Computed values

MgZnCuInS4 (I-4) by GGA-PBEsol -> volume 20.8 A^3/atom
MgLaMn2Al (F222) by HSE12s (remark: doubtful) -> volume 24.7 A^3/atom
PdAuCuIn (Pmmm) by GGA-PBEsol -> volume 15.7 A^3/atom
BaCuP (P-6m2) by DFT-LDA -> volume 21.9 A^3/atom
HgCd3Se2Te2 (Amm2) by r2SCAN meta-GGA -> volume 32.1 A^3/atom
Zr2AgAl (P4/mmm) by PET-MAD-S 1.6 (machine-learned potential) -> volume 19.4 A^3/atom
TaAg2Cu3 (P4mm), at 8 GPa by PET-MAD-S 1.6 (machine-learned potential) -> volume 13.7 A^3/atom
Ti2W7 (P-3m1) by r2SCAN-L -> volume 16.0 A^3/atom